La4Se2Br3 [#164]
functional: r²SCAN+rVV10
theoretical E_g: 0.0 eV

Cr16Ta15VO88 [#160]
functional: HSE
theoretical E_g: 3.0 eV

hexagonal perovskite BaNiO3
functional: r²SCAN+U
theoretical E_g: 1.9 eV

strontianite (SrCO3) [Pnma]
functional: HSE
theoretical E_g: 6.5 eV